Calculated properties

PET-OMAD-S (machine-learned potential) run on Mn3Ir (P63/mmc), -2.25% uniaxial strain along [1-100] finished: energy relative to the unstrained structure = 6.968 meV atom⁻¹, uniaxial stress (tension positive) = -9.076 GPa
CHGNet 0.3.0 (machine-learned potential) run on WMoGeSi3 (Amm2), -1.5% uniaxial strain along [010] finished: energy relative to the unstrained structure = 0.945 meV atom⁻¹, uniaxial stress (tension positive) = -1.383 GPa